NaNiF2 (P4/mmm), start: HSE06 by spin-polarised G0W0@HSE06 → E(lowest unoccupied d) − E_CBM (G₀W₀/HSE06) 0.00 eV
rutile-type cobaltous fluoride, start: HSE06 by spin-polarised G0W0@HSE06 → E(lowest unoccupied d) − E_CBM (G₀W₀/HSE06) 0.82 eV